Calculations on orthorhombic Zn2IrSr [No. 63] with r2SCAN meta-GGA yield a resistivity–mean free path product along the worst axis of 27.4 ×10⁻¹⁶ Ω m².
With r2SCAN meta-GGA, we obtain for orthorhombic Ga9Pd2Sr3 [No. 71] a resistivity–mean free path product along the worst axis of 26.9 ×10⁻¹⁶ Ω m².